Simulation summary

Formula & Symmetry & Case & Theory & Remark & Result \\
\hline
gallium monoarsenide & F-43m & ordered alloy with Si substituting for 1 of 8 Ga atoms, cell formula Ga$_7$SiAs$_8$, SG F-43m, charge 0, shear plane (111), shear direction [11-2], other σ$_{ij}$ = 0 & r²SCAN & - & distance between the Ga-As neighbours that the load stretches most (at 0% shear strain) 2.478 Å; distance between the Ga-As neighbours that the load stretches most (at 1.4% shear strain) 2.476 Å; distance between the Ga-As neighbours that the load stretches most (at 3.5% shear strain) 2.471 Å; distance between the Ga-As neighbours that the load stretches most (at 7% shear strain) 2.467 Å; distance between the Ga-As neighbours that the load stretches most (at 10.5% shear strain) 2.465 Å; distance between the Ga-As neighbours that the load stretches most (at 14% shear strain) 2.470 Å \\
reaction Al(EtCp)(CH3)2* → Al(EtCp)(CH3)* + CH3* on Al-terminated NiAl(100) & - & - & rev-vdW-DF2 & this method puts whole depositions too far uphill; an adsorbate's ring lies on the surface, and has nearly left its metal & reaction energy (each species adsorbed separately) -0.26 eV \\
H-transfer step from adsorbed CH$_2$C(O)CHC(CH$_2$)O to the Ir(100) surface, CH$_2$C(O)CHC(CH$_2$)O* → CH$_2$C(O)CHC(CH)O* + H* & - & - & harmonic transition-state theory on r2SCAN+rVV10//rev-vdW-DF2 & the same calculation in rev-vdW-DF2 missed its lab check on barriers & log10 of the forward rate constant in s⁻¹ (200 °C) 7.7; log10 of the forward rate constant in s⁻¹ (300 °C) 8.7; log10 of the forward rate constant in s⁻¹ (400 °C) 9.4; log10 of the backward rate constant in s⁻¹ (300 °C, per site at unit coverages) 6.4 \\
monoclinic zirconium oxide & P2$_1$/c & Cl$_\text{O}$–Nb$_\text{Zr}$ center, charge -1, spin 1/2, on the O site with 3 Zr at a mean 2.09 Å, about C1 symmetry, nucleus: Nb with 6 O at 2.12 to 2.34 Å and 1 Cl at 2.39 Å, part of the defect and with the most spin & PBEsol on HSE06 geometries & not checked against measurements & quadrupole coupling eQVzz/h of ⁹³Nb 36.0 MHz \\
molybdenum monocarbide & P-6m2 & F$_\text{i}$ center, a further low-energy defect structure, host C dislodged to an off-lattice position by F taking its site, 6 Mo and 3 C around the F atom, which lies 0.43 Å from the closest ideal C site & r²SCAN & - & Bader charge of F -0.77 e; Bader volume of F 7.6 Å³ \\
amorphous phase of GeSe & - & reaction Ge-Ge + H2O → Ge-OH + H-Ge of one molecule with one Ge-Ge bond, typical 2.5 Å Ge–Ge bond, attacked Ge bonded to 2 Se and 2 Ge, leaving Ge to 2 Se and 2 Ge at angles 92°, 99°, 144° to the bond, molecule adjacent but unreacted & r2SCAN+rVV10 & a learned potential made the glass & Bader charge of the attacked Ge 0.53 e; Bader charge of the leaving Ge 0.52 e; Bader charge of the molecule's O -1.25 e; Bader charge of the transferred H 0.60 e \\
shorted thin-film capacitor of wurtzite-structured Al$_{0.67}$Sc$_{0.33}$N(0001) with Ti-terminated TiN(111) as top and bottom electrodes & - & 8 cation planes thick, ordered alloy with zigzag chains of the rarer cation, rock-salt TiN strained to fit the film, single domain, with In in place of all the outermost cations at its top interface, polarized toward the top interface, at the interface that the polarization points away from & r2SCAN+rVV10 & not checked against measurements; the electrode is strained by up to 5.6%; an interface reacted & areal density of contacts from the film's Sc to the electrode's Ti 14.5 per nm²; shortest length of contacts from the film's Sc to the electrode's Ti 2.68 Å; mean length of contacts from the film's Sc to the electrode's Ti 3.17 Å \\
OH-terminated amorphous InGaZnO$_4$ (6.9 OH nm⁻²) & - & band of the scissor of SiH2 bonded to two O (one mode per cell) at the reacting site after the step O-H* + O-SiH2(NEt2)* → (O)2SiH2* + HNEt2 (earlier: SiH2(NEt2)2 binds at O-H and loses NEt2 as HNEt2), in-plane cell area of 1.2 nm² & rev-vdW-DF2 & such values missed their lab check in r2SCAN+rVV10; one small patch, and a learned potential made the glass; the product may have lower forms & harmonic wavenumber 961 cm-1 \\
pseudomorphic Si$_{0.75}$Ge$_{0.25}$/Si(001) & - & Ge atom (bonded to 4 Si at 2.41 to 2.62 Å; 3.5 Å from the defect's centre; 6.4 Å into the Si0.75Ge0.25 from the other interface) at a Ge vacancy (charge -2; 7.6 Å into the Si0.75Ge0.25 from the interface) in a stack & HSE06 ΔSCF & atoms' shifts narrowly missed their lab check; one small model of the interface & core-level Ge 2p binding-energy shift (relative to the same atom without the defect) -0.86 eV \\
reaction SiH$_3$CH$_3$* → CH$_3$* + SiH$_3$* on Si-terminated TaSi$_2$(10-12) whose surface already holds 7.9 CH$_3$O per nm² & - & in-plane cell area 1.53 nm² & harmonic transition-state theory on RPBE//rev-vdW-DF2 & the surface itself rearranges; the layer rearranges into a lower form than its reference; an adsorbed state may be short-lived; it may split as it lands; the layer has a lower arrangement that the search missed; the barrier may be too high, as the path starts above the reactants' lowest state; counts from the reactant's rearranged layer; the top may be too high, as its layer is in a higher form than the reactant's; the search may have missed a lower arrangement of the layer; may include a further rebuilding of the surface; the reactant is unbound in this method, so this means little & log10 of the forward rate constant in s⁻¹ (200 °C) -43.4; log10 of the forward rate constant in s⁻¹ (300 °C) -34.0; log10 of the forward rate constant in s⁻¹ (400 °C) -27.5 \\
tetragonal rutile tin(IV) oxide & - & Al$_\text{Sn}$–Ta$_\text{Sn}$ center, charge state +1, total spin 1/2, point group approx. Cs & PBEsol on HSE06 geometries & - & net spin on all the Al atoms -0.01 electrons; net spin on all the O atoms 1.03 electrons; net spin on all the Sn atoms -0.03 electrons; net spin on all the Ta atoms 0.00 electrons \\
clean (110) facet of RuO$_2$ & - & ordered monolayer of the phosphonic acid C4H11O3P (R-PO(OH)2 → RPO3H* + H*, R = butyl, H* on a surface anion) & BEEF-vdW on rev-vdW-DF2 geometries & not checked against measurements; r2SCAN+rVV10's magnetism here may be an artefact; a small difference, which magnifies errors; at one density or more, a proton has passed between the heads, so the equation gives their average form; at one density or more, without spin, though the layer may be magnetic & reaction energy per added molecule (on going from 2.55 to 3.40 per nm², negative if favourable) -1.1 eV \\